Computed values

We ran LDA on the (001) facet of stishovite (silica) (film thickness 5.4 Å) and found that its specific surface energy is 2.07 J m⁻². In the lab, SiO2 (amorphous) shows a mean surface energy of 0.259 J/m² (296 K, surface in air, HF solution calorimetry).
When the (100) MgFeF₄ surface in Cmmm (film thickness 10.0 Å) is calculated with PET-OMat-S (machine-learned potential), the specific surface energy is 0.58 J m⁻².
We ran PBE on the (001) LuNi₄P₂ surface in P4₂/mnm (film thickness 3.5 Å) (remark: doubtful: it includes the strain energy of another functional's geometry) and found that its specific surface energy is 1.79 J m⁻².
We ran MACE-MPA-0 (machine-learned potential) on the (101̄0) CoFe surface in R3̄m (film thickness 5.0 Å) and found that its specific surface energy is 2.29 J m⁻².
When the (100) Ag₃Sb surface in Pmmn (film thickness 4.8 Å) is calculated with PBE (remark: doubtful: it includes the strain energy of another functional's geometry), the specific surface energy is 0.42 J m⁻².
We ran PBEsol on the (11-20) surface of NaSbSeTe in R3m (10.6 Å film) and found that its specific surface energy is 0.44 J m⁻².
When the (110) facet of CdTe (cadmium telluride) (film thickness 13.8 Å) is calculated with PET-OMAD-S+D3(BJ) (machine-learned potential), the specific surface energy is 0.48 J m⁻².
We ran PET-MAD-S 1.6 (machine-learned potential) on the (001) ordered Ge₀.₅Si₀.₅O₂ surface in P2₁ (film thickness 7.1 Å) and found that its specific surface energy is 1.70 J m⁻².
We ran PBE+D4 on the (11-20) surface of HgZnSeTe in R3m (4.4 Å film) (remark: doubtful: it includes the strain energy of another functional's geometry) and found that its specific surface energy is 0.25 J m⁻².
We ran PET-MAD-S 1.6 (machine-learned potential) on the (001) Zr₂N surface in P4₂/mnm (film thickness 4.9 Å) and found that its specific surface energy is 2.39 J m⁻².
We ran PET-OMat-S (machine-learned potential) on the (100) ordered Hf₀.₅Zr₀.₅Se₂ surface in I4̄m2 (film thickness 10.5 Å) and found that its specific surface energy is 0.16 J m⁻².
We ran PBEsol on the (100) Cu₃Se₂ surface in P4̄2₁m (film thickness 9.4 Å) and found that its specific surface energy is 1.15 J m⁻².
We ran PBE on the (010) ordered Hf₀.₄Zr₀.₆N surface in Immm (film thickness 9.1 Å) (remark: doubtful: it includes the strain energy of another functional's geometry) and found that its specific surface energy is 1.47 J m⁻².
When the (101) CsMn₂P₂ surface in I4/mmm (film thickness 3.6 Å) is calculated with revPBE (remark: doubtful: it includes the strain energy of another functional's geometry), the specific surface energy is 0.71 J m⁻².
When the (112̄0) CuPt-ordered In₀.₅Al₀.₅P surface in R3m (film thickness 6.1 Å) is calculated with PBE, the specific surface energy is 0.73 J m⁻².
We ran r2SCAN on the (112̄0) CaAl₂Si₂ surface in P3̄m1 (film thickness 4.2 Å) (remark: doubtful: it includes the strain energy of another functional's geometry) and found that its specific surface energy is 0.94 J m⁻².